Computed values

NiV2Te2O10 (No. 2) / r²SCAN+U / modulus of elasticity in shear: 56.3 GPa / Young's modulus: 132 GPa / Poisson's ratio ν: 0.18 / crystal density: 5.35 g/cm³ / bulk modulus: 65.4 GPa / elastic anisotropy (universal index): 0.57
Pd3PtAu2 (No. 65) / r2SCAN / modulus of elasticity in shear: 43.9 GPa / Young's modulus: 122 GPa / Poisson's ratio ν: 0.39 / crystal density: 15.9 g/cm³ / bulk modulus: 186 GPa / elastic anisotropy (universal index): 2.3
LaIrO3 (Pnma) / r2SCAN / modulus of elasticity in shear: 54.7 GPa / Young's modulus: 150 GPa / Poisson's ratio ν: 0.38 / crystal density: 9.89 g/cm³ / bulk modulus: 200 GPa / elastic anisotropy (universal index): 2.1
Rb2MnSiS4 (No. 70) / r²SCAN+rVV10 / modulus of elasticity in shear: 10.4 GPa / Young's modulus: 26.4 GPa / Poisson's ratio ν: 0.27 / crystal density: 2.88 g/cm³ / bulk modulus: 18.7 GPa / elastic anisotropy (universal index): 0.87